GGA-PBEsol predicts that a gallium adatom on hafnium (0001) has a shortest interatomic distance to Hf at the equilibrium adsorption site (lowest in energy) of 2.73 Å, a vertical distance above the outermost atom of the clean surface, at the minimum-energy site of 1.95 Å, an absolute value of the Hirshfeld-projected spin moment on the adatom, most stable site of 0.00 Bohr magnetons and an energy in the hcp hollow less that in the fcc hollow of -0.218 eV. r2SCAN+rVV10 gives an isolated F adatom on a 1T-HfSe2 monolayer (remark: may depend on the cell and k-mesh) a nearest-neighbor Hf distance at the saddle point of the minimum-barrier hop of 2.01 Å, an elevation above the unadsorbed surface's outermost atom at the activated state of the easiest hop of 0.46 Å, a Bader charge at the transition state for the most favourable hop of -0.76 e and a Hirshfeld spin moment (absolute value) of the diffusing adatom at the top of the lowest hopping barrier of 0.00 Bohr magnetons.